With PET-OMAD-S (machine-learned potential), we obtain for SrGaAlS4 (P4/nbm) a formation energy of -1.33 eV/atom. Calculations on ThCdK₂Te₄ (P2/m) with MS0 (remark: doubtful: it includes the strain energy of another functional's geometry) yield a formation energy of -1.02 eV/atom. With r2SCAN+SOC, we obtain for AuNb₂Ta₃ (P4/mmm) a formation energy of -0.05 eV/atom. Calculations on PbRh₅ (R32) with MACE-MPA-0 (machine-learned potential) yield a formation energy of 0.10 eV/atom. With LDA, we obtain for Cu2HgTiSe4 (I-42m) a formation energy of -0.46 eV/atom. With AM05, we obtain for B₆P₂AsSb₃ (P3m1) a formation energy of 0.17 eV/atom. With HSE06, we obtain for RhScLaSi₂ (I-4m2) (remark: doubtful: it includes the strain energy of another functional's geometry) a formation energy of -1.04 eV/atom. Calculations on Hf₃FeMn₂Sb₆ (P-31m) with LDA (remark: doubtful: it includes the strain energy of another functional's geometry) yield a formation energy of -0.10 eV/atom. With PBEsol, we obtain for La₂SmO₄Br (P4/mmm) a formation energy of -3.18 eV/atom. With PBEsol, we obtain for CuNi₂Nb (I4/mmm) a formation energy of -0.17 eV/atom. Calculations on ordered Mg₀.₅Zn₀.₅S (R3m) with OFR2 yield a formation energy of -1.19 eV/atom. With SevenNet-0 (machine-learned potential), we obtain for Cd₂B (P-3m1) (remark: doubtful: it relaxed to a cell whose proportions differ from the given one's by over 8%) a formation energy of 0.30 eV/atom. With r2SCAN, we obtain for LuFeNO (P4/mmm) a formation energy of -1.67 eV/atom. Calculations on MgPbCdSnTe4 (P2/m) with PBEsol yield a formation energy of -0.42 eV/atom. With PBEsol, we obtain for RhHfLiSi (F-43m) a formation energy of -0.81 eV/atom. With r2SCAN, we obtain for Cd₃Be₂Te₅ (I-4m2) a formation energy of -0.46 eV/atom.